Calculated properties

Compound & Space group & System & Theory & Result \\
\hline
MgRh$_{6}$As$_{4}$ & P-6m2, hexagonal & substitutional iron on the rhodium site (4-fold site), 1 in 18 & GGA-PBEsol & substitution energy 0.72 eV \\
CdMnCl$_{4}$ & P2/m, monoclinic & two-dimensional crystal, 2 layers & HSE06 hybrid DFT & ionization potential 7.91 eV \\
alpha-quartz germania (0001) & - & 19.0 Å film & GGA-PBEsol & ionization potential 8.35 eV \\
La$_{2}$ScAlO$_{6}$ & R-3, rhombohedral & - & r2SCAN meta-GGA & volume 12.1 Å³/atom \\
GeSiO$_{4}$ (110) & C222$_{1}$, orthorhombic & 15.2 Å film & vdW-DF-cx & electron affinity 4.41 eV \\
Nb2AsP & Imm2 & (010) surface, 6.8 Å film & GGA-PBE & density of states within about 0.2 eV of the Fermi level 0.629 states/eV per atom \\
anhydrite (CaSO4) & Cmcm & In substituting for Ca, 1 in 8 & HSE06 hybrid DFT & calculated widest gap near the Fermi level 3.587 eV; calculated gap between filled and empty levels 1.602 eV; net spin moment of the cell 1 μB; largest spin moment on one atom 0.297 μB \\
W$_{2}$Mo$_{2}$SeTe$_{7}$ & Pm, monoclinic & neutral molybdenum vacancy (next to 6 Te and 2 W), 24-atom cell & rev-vdW-DF2 & density of states within about 0.4 eV of the Fermi level 0.448 states/eV per atom \\